Computed values

formula  symmetry  case  functional  density of states within about 0.2 eV of the Fermi energy [states/eV per atom]
intermetallic LaScNi₂Ga₂  P3̄m1  (101̄0) facet, 11.0 Å thin film  r2SCAN+rVV10  0.803